DFT results

| formula | space group | system | functional | remark | distance from Cs to its farthest first-shell neighbor [Å] | average transverse strain [%] |
|---|---|---|---|---|---|---|
| Cs₄IrS₄ | C2/m, no. 12 | +1.5% strain applied along the [100] axis | HSE06 | not the ground state | 4.064 | -0.685 |